Calculated properties

Calculations on GaAl5Sb3As3 (space group P3m1) with LAK yield a calculated minimum direct band gap of 0.560 eV.